Calculated properties

H_i in amorphous InGaZnO$_4$, averaged across samples by HSE06 (relaxed in HSE06) + transition-state theory with r2SCAN prefactors (remark: a learned potential made the glass; the activation energy is too high, to judge by measurements) => log10 of the defect's diffusivity in cm²/s (at 100 °C, Fermi level at the conduction band minimum, with trapping at charge -1) -18.3, log10 of the defect's diffusivity in cm²/s (at 200 °C, Fermi level at the conduction band minimum, with trapping at charge -1) -14.8, log10 of the defect's diffusivity in cm²/s (at 300 °C, Fermi level at the conduction band minimum, with trapping at charge -1) -12.4